{"formula": "MgB9N", "sg": "R-3m", "case": "hole carriers", "xc": "r2SCAN + spin-orbit coupling", "Seebeck coefficient α for a doping density of 1e+18/cm³ at 900 K [μV/K]": 724, "Seebeck coefficient α for a doping density of 1e+19/cm³ at 900 K [μV/K]": 526, "Seebeck coefficient α for a doping density of 1e+20/cm³ at 900 K [μV/K]": 329, "Seebeck coefficient α for a doping density of 1e+21/cm³ at 900 K [μV/K]": 143}
{"formula": "TiW", "sg": "P21/m", "xc": "r²SCAN", "frequency-pressure slope of the highest phonon mode [cm-1/GPa]": 2.2, "mode Grüneisen parameter γ of the highest optical phonon": 1.68, "lowest mode gamma of vibrations at 50 cm-1 or higher": 0.7, "modulus of volume elasticity [GPa]": 199}